Computed values

GGA-PBE gives tin-site antimony (Sb_Sn) in SnGe₆Si (space group P3m1) (on 1 of 4 sublattice sites) (remark: doubtful) a N(E) within ~0.4 eV of EF of 0.134 states/eV per atom.